Crystal & Space group & Case & Theory & Remark & Result \\
\hline
BiZnCsBr6 & P-31c & - & PBEsol & - & enthalpy of formation -1.15 eV per atom \\
Al2NiCo & P4/mmm & - & r²SCAN & - & density of states within about 0.2 eV of the Fermi energy 0.540 states/eV per atom; avg. Fermi velocity v_F 3.659 10⁵ m/s \\
Zn4Au4Ge & I4/mmm & - & MACE-MPA-0 (machine-learned potential) & without LO-TO splitting & maximum zone-center phonon frequency (no LO-TO splitting) 136 cm-1 \\
MoTiSe4 & P2/m & - & HSE06 & doubtful: it includes the strain energy of another functional's geometry & enthalpy of formation -0.81 eV per atom \\
InAuSb & I4mm & - & HSE06 & - & enthalpy of formation 0.07 eV per atom \\
CBr2Se4 & Pna21 & at 1 GPa & DD-RSH-CAM & - & computed energy band gap 2.35 eV \\
RaLi2SiSe4 & I-42m & - & r²SCAN & - & hole effective mass (harmonic mean over directions) 0.839 m₀ \\
Zn7Ta & Fm-3m & +1.5% strain applied along the [111] axis & r²SCAN & doubtful & E(ε) − E(0) 1.495 meV/atom \\